[r2SCAN] HfZrFeCu in F-43m: modulus of rigidity = 47.2 GPa, tensile modulus = 127 GPa, Poisson ratio = 0.34, ρ = 9.74 g/cm3, incompressibility K = 133 GPa, universal elastic anisotropy index = 0.01
[r2SCAN] BaMgO2 in Cmcm: modulus of rigidity = 45.2 GPa, tensile modulus = 117 GPa, Poisson ratio = 0.29, ρ = 5.11 g/cm3, incompressibility K = 94.1 GPa, universal elastic anisotropy index = 0.48